Relaxed structures from a DFT study of these cases:
- a Si dangling bond (backed by two Si and one O) with added SH near the interface of Al2O3 on Si(001)
- a Si dangling bond (backed by two Si and one O) near the interface of Al2O3 on Si(001)

They can include metastable forms and reference structures, such as a clean host or a free molecule. Learned potentials proposed many of the starting structures, and made any amorphous part.

A periodic cell (Al54H4O93SSi104), relaxed in HSE06:
256
Lattice="10.8885 0 0 0 10.8885 0 0.0498 0.3116 31.9149" pbc="T T T"
O 1.413 4.19 0.141
O 3.981 7.081 0.138
Si 8.313 2.579 0.547
Si 5.061 5.918 0.534
Si 5.99 10.391 0.495
Si 0.2 5.272 0.563
Si 10.639 0.467 0.672
Si 7.712 8.733 0.676
Si 2.473 3.147 0.842
Si 2.994 8.237 0.756
Si 6.832 1.313 1.844
Si 1.346 6.938 1.842
Si 9.505 4.156 1.894
Si 6.755 6.958 1.869
Si 9.469 9.695 1.891
Si 4.089 4.325 2.001
Si 4.284 9.669 2.008
Si 1.327 1.52 2.054
Si 5.49 2.814 3.168
Si 8.159 5.581 3.187
Si 10.891 8.308 3.191
Si 2.807 0.134 3.258
Si 2.678 5.641 3.332
Si 8.179 0.129 3.356
Si 10.816 2.863 3.374
Si 5.503 8.264 3.393
Si 4.12 1.527 4.614
Si 6.822 4.199 4.565
Si 9.522 6.953 4.575
Si 1.389 9.655 4.575
Si 9.512 1.487 4.721
Si 1.346 4.238 4.666
Si 4.075 6.946 4.692
Si 6.852 9.636 4.717
Si 0.044 0.117 5.979
Si 5.462 0.151 6
Si 2.739 2.866 5.982
Si 8.152 2.881 6.011
Si 5.463 5.55 5.964
Si 10.878 5.613 5.988
Si 2.719 8.322 6.002
Si 8.216 8.279 6.027
Si 1.387 1.489 7.345
Si 4.104 4.218 7.338
Si 6.822 6.913 7.346
Si 6.814 1.509 7.376
Si 9.533 4.239 7.353
Si 1.369 6.957 7.36
Si 4.089 9.674 7.354
Si 9.582 9.66 7.355
Si 2.734 0.133 8.719
Si 8.214 0.139 8.7
Si 5.449 2.878 8.714
Si 10.9 2.856 8.694
Si 2.755 5.585 8.692
Si 8.186 5.585 8.724
Si 0.033 8.321 8.726
Si 5.463 8.299 8.694
Si 4.098 1.502 10.048
Si 1.385 4.222 10.038
Si 6.849 9.658 10.045
Si 9.553 1.499 10.094
Si 6.828 4.222 10.075
Si 4.117 6.934 10.073
Si 9.547 6.975 10.06
Si 1.378 9.67 10.103
Si 5.508 0.172 11.368
Si 2.726 2.842 11.394
Si 8.162 2.852 11.443
Si 0.031 5.609 11.373
Si 5.52 5.608 11.446
Si 2.748 8.288 11.427
Si 8.196 8.315 11.444
Si 10.904 0.136 11.481
Si 4.148 4.171 12.695
Si 9.528 4.285 12.708
Si 4.173 9.68 12.676
Si 1.391 1.514 12.818
Si 6.817 1.478 12.838
Si 1.369 6.926 12.785
Si 6.891 6.96 12.859
Si 9.509 9.676 12.854
Si 2.812 5.514 14.009
Si 10.83 2.938 14.058
Si 5.519 8.418 14.105
Si 2.85 10.988 14.063
Si 5.44 2.861 14.165
Si 8.267 5.568 14.226
Si 10.869 8.271 14.166
Si 8.141 0.144 14.273
Si 4.145 6.962 15.26
Si 1.429 4.188 15.361
Si 1.434 9.667 15.363
Si 9.491 1.652 15.517
Si 6.825 4.192 15.531
Si 4.096 1.471 15.557
Si 9.592 6.938 15.683
Si 6.761 9.682 15.714
Si 0.459 0.603 16.401
Si 2.151 2.281 16.561
Si 5.692 5.902 16.642
Si 2.669 8.13 16.613
Si 0.513 5.803 16.759
Si 7.954 2.727 17.038
Si 7.972 8.102 17.022
Si 5.598 0.436 17.09
O 1.563 7.017 17.146
O 6.851 6.91 17.274
O 6.971 1.381 17.502
H 0.147 0.316 17.829
H 4.915 5.351 17.768
O 3.592 8.704 17.791
O 2.184 2.356 18.223
O 0.438 5.04 18.207
O 8.523 8.759 18.383
O 8.289 3.35 18.463
O 5.199 0.383 18.722
Al 1.07 3.628 19.248
Al 1.618 0.856 19.285
O 1.501 10.035 19.276
Al 7.034 0.892 19.404
Al 3.74 8.266 19.45
O 8.792 0.612 19.603
O 2.507 4.673 19.597
O 5.44 7.614 19.608
O 0.352 2.053 19.682
O 5.412 4.711 19.825
Al 1.169 6.047 19.753
O 7.928 5.614 19.858
Al 8.656 9.635 19.924
Al 6.266 6.155 20.045
O 2.255 7.476 19.995
Al 7.65 3.777 20.141
O 10.701 7.204 20.091
O 6.593 2.303 20.305
Al 0.867 8.783 20.348
O 6.919 10.166 20.299
Al 4.449 0.215 20.405
O 2.902 1.053 20.503
Al 9.843 1.599 20.63
Al 3.908 4.431 20.582
O 0.291 4.674 20.576
Al 9.132 6.631 20.7
O 4.297 9.409 20.683
O 10.181 9.629 20.798
Al 6.035 8.722 20.96
O 8.092 8.109 21.076
O 9.081 3.13 21.155
O 4.144 3.03 21.617
O 6.126 6.616 21.79
O 5.247 0.734 21.906
O 10.634 0.931 22.039
O 6.946 4.06 22.044
O 3.423 5.49 22.02
Al 2.827 1.904 22.058
Al 5.865 2.505 22.053
Al 10.456 4.44 22.147
O 1.391 9.208 22.104
O 9.102 5.691 22.225
O 1.551 3.116 22.394
Al 10.66 10.036 22.508
O 6.237 9.142 22.724
Al 4.671 6.471 22.753
O 7.375 1.677 22.902
Al 8.223 8.448 22.879
Al 6.686 10.935 22.896
Al 8.341 3.123 22.959
Al 2.189 4.643 22.996
O 0.738 5.607 23.053
Al 7.238 5.579 23.091
O 3.998 7.974 23.245
O 10.012 8.307 23.17
O 8.371 10.222 23.236
O 2.194 0.888 23.331
O 10.088 3.164 23.434
Al 2.442 8.775 23.402
Al 0.452 1.802 23.513
O 5.291 2.744 23.942
Al 10.924 6.999 23.937
O 7.675 7.152 23.95
O 5.504 5.573 23.984
O 10.777 10.821 24.236
O 7.975 4.356 24.295
Al 4.997 9.183 24.262
O 2.992 4.163 24.471
O 5.743 10.832 24.476
O 1.483 7.847 24.566
Al 4.766 4.211 24.704
O 3.217 9.756 24.716
Al 9.161 10.485 24.82
Al 2.173 0.442 25.093
Al 5.104 1.433 25.064
O 1.076 2.05 25.307
O 10.287 6.152 25.345
Al 8.892 5.073 25.576
Al 7.424 7.694 25.639
O 5.73 8.295 25.623
O 3.48 1.578 25.674
O 8.593 9.045 25.675
Al 2.376 3.118 25.881
O 8.559 0.603 26.155
Al 2.025 8.449 26.19
O 7.76 6.115 26.437
O 5.914 2.033 26.521
O 4.535 4.353 26.477
O 1.492 10.231 26.469
O 1.87 4.852 26.67
O 3.492 7.434 26.729
O 9.889 4.232 26.791
Al 0.286 5.755 26.91
Al 3.447 5.707 27.058
Al 7.374 1.371 27.155
O 0.817 7.521 27.161
Al 8.274 9.774 27.329
Al 5.215 8.117 27.392
O 7.275 8.309 27.633
Al 4.775 2.85 27.673
O 2.853 2.875 27.776
Al 0.489 10.9 27.787
O 9.983 9.761 27.915
Al 9.674 2.995 27.974
O 7.964 2.669 28.135
O 5.685 6.558 28.246
Al 7.638 6.622 28.158
O 7.1 10.889 28.198
O 10.597 1.534 28.336
O 4.721 9.41 28.375
Al 10.667 8.17 28.451
O 9.436 6.951 28.564
O 4.537 1.335 28.734
Al 1.905 4.245 28.714
O 0.482 5.271 28.674
O 3.341 5.314 28.828
O 5.638 3.791 28.956
O 1.863 11.06 28.997
Al 5.508 10.735 29.095
Al 2.83 1.646 29.169
O 7.963 5.268 29.293
Al 5.024 5.415 29.396
Al 7.341 3.657 29.511
Al 9.813 5.447 29.618
O 9.824 3.538 29.671
O 1.553 2.838 29.809
O 0.613 8.68 29.815
Al 10.839 2.129 30.142
Al 1.43 10.017 30.386
O 5.771 10.843 30.824
O 0.402 0.502 31.045
O 5.477 5.556 31.038
H 4.767 2.867 31.158
O 7.479 3.18 31.157
O 10.307 6.002 31.184
H 8.195 8.65 31.219
S 3.731 2.088 31.522
O 2.558 9.617 31.576
O 9.731 2.002 31.886
